First-principles data

Ge2Sb4Se3Te5 (R3m, no. 160) by optB88-vdW => volume 29.8 Å³/atom